First-principles data

Q: What does r²SCAN give for an In atom (bonded to 6 O; to 5 O without the defect; 2.81 Å from the defect) at interstitial H (charge +1; as a hydroxyl; nearest metals Zn at 2.4 Å, Ga at 2.5 Å, Ga at 2.6 Å, In at 2.8 Å and In at 3.0 Å) in InGaZnO4 in a low-density amorphous state at 4.75 g/cm³ (remark: not checked against measurements; a learned potential made the glass; includes a lasting rearrangement of the glass; without the cell's charged background, about 0.2 eV higher per unit of positive charge; with the core hole its sign may differ)?
A: The ΔEB(In 1s, initial state) with respect to the pristine-film In average is 0.72 eV and the initial-state indium 1s core-electron binding energy minus that of the same atom without the defect is 0.46 eV.